* TaWMo2 (space group P4/mmm), neutral Mo vacancy, 32-atom cell: PBEsol density of electronic states g(E) within roughly 0.4 eV on either side of the Fermi level 0.586 states/eV per atom
* Ag8Sn (space group No. 139): r2SCAN+SOC density of electronic states g(E) within roughly 0.4 eV on either side of the Fermi level 0.262 states/eV per atom
* Mo3Se8V (space group No. 187): rVV10 density of electronic states g(E) within roughly 0.4 eV on either side of the Fermi level 0.175 states/eV per atom, DOS spin polarization near EF -25.32 %, maximum spin magnetic moment on a single atom 0.924 μ_B
* RuZr5 (space group No. 123), Ti_Zr (site 3 of 3), 1 in 20: BEEF-vdW density of electronic states g(E) within roughly 0.4 eV on either side of the Fermi level 1.192 states/eV per atom
* CHfNZr (space group No. 156), W_Hf (next to 6 C), 1 in 8: PBEsol density of electronic states g(E) within roughly 0.4 eV on either side of the Fermi level 0.279 states/eV per atom
* O4VW (space group No. 109): PBEsol density of electronic states g(E) within roughly 0.4 eV on either side of the Fermi level 0.404 states/eV per atom, mixing energy relative to VO2 and WO2 in the P42/mnm structure -47.23 meV/atom
* HfMoN2 (space group P-6m2): r²SCAN density of electronic states g(E) within roughly 0.4 eV on either side of the Fermi level 0.407 states/eV per atom
* LaIr3Ni2 (space group P6/mmm), Pd substituting for Ni, 1 in 12: r²SCAN density of electronic states g(E) within roughly 0.4 eV on either side of the Fermi level 0.858 states/eV per atom
* Al2Ga3P2Sb3 (space group No. 160), Sb_Ga⁰ (next to 1 P and 3 Sb), 30-atom cell: MS1 (remark: doubtful: the average over energy may be far from the value at the Fermi level itself, and can even change the other way) density of electronic states g(E) within roughly 0.4 eV on either side of the Fermi level 0.085 states/eV per atom
* Ag2Au3In3 (space group No. 193): HSE06 density of electronic states g(E) within roughly 0.4 eV on either side of the Fermi level 0.230 states/eV per atom
* Zr4SnPN2 (space group P-6m2), neutral Sn vacancy, 32-atom cell: HSE06 density of electronic states g(E) within roughly 0.4 eV on either side of the Fermi level 0.318 states/eV per atom
* AlPd4Ti3 (space group No. 51), V_Ti⁰ (site 3 of 3), 32-atom cell: PBEsol density of electronic states g(E) within roughly 0.4 eV on either side of the Fermi level 0.946 states/eV per atom, DOS spin polarization near EF 6.57 %, total spin moment ms of the cell 4.206 μ_B, maximum spin magnetic moment on a single atom 0.495 μ_B
* Hf3N6Sc2Y (space group No. 12): optB88-vdW density of electronic states g(E) within roughly 0.4 eV on either side of the Fermi level 0.215 states/eV per atom
* Ni2Sn2Zn3 (space group No. 194), V_Ni⁰ (8-fold site), 42-atom cell: HSE06 density of electronic states g(E) within roughly 0.4 eV on either side of the Fermi level 0.230 states/eV per atom
* La8S3Sb5 (space group No. 166): r2SCAN+D3(BJ)-ATM density of electronic states g(E) within roughly 0.4 eV on either side of the Fermi level 0.377 states/eV per atom
* BGa2Mg3Ru3 (space group No. 157): optB88-vdW density of electronic states g(E) within roughly 0.4 eV on either side of the Fermi level 0.543 states/eV per atom
* Al2CuIr (space group No. 67), Pb_Ir, 25% Pb: HSE06 density of electronic states g(E) within roughly 0.4 eV on either side of the Fermi level 0.214 states/eV per atom
* PbO2 (space group Pnma), Sn substituting for Pb, 1 in 8: HSE06 density of electronic states g(E) within roughly 0.4 eV on either side of the Fermi level 0.083 states/eV per atom
* Ir3Nb (space group No. 221), Rh_Ir, 1 in 24: PBEsol density of electronic states g(E) within roughly 0.4 eV on either side of the Fermi level 0.447 states/eV per atom
* Ni7W (space group No. 187), Pd_Ni (site 3 of 3), 1 in 21: WC density of electronic states g(E) within roughly 0.4 eV on either side of the Fermi level 1.298 states/eV per atom
* Zr6NO (space group P-31c), P substituting for O, 1 in 4: LDA density of electronic states g(E) within roughly 0.4 eV on either side of the Fermi level 0.732 states/eV per atom
* NaO9Sr2Ta3 (space group No. 164), V_O⁰ (5-fold site), 30-atom cell: BLYP density of electronic states g(E) within roughly 0.4 eV on either side of the Fermi level 0.271 states/eV per atom
* NiTi2 (space group No. 227): r2SCAN+rVV10 density of electronic states g(E) within roughly 0.4 eV on either side of the Fermi level 1.224 states/eV per atom
* Ni9PdPt2 (space group No. 123), V_Pd⁰, 48-atom cell: r²SCAN density of electronic states g(E) within roughly 0.4 eV on either side of the Fermi level 1.075 states/eV per atom, DOS spin polarization near EF -71.35 %, total spin moment ms of the cell 32.9 μ_B, maximum spin magnetic moment on a single atom 0.879 μ_B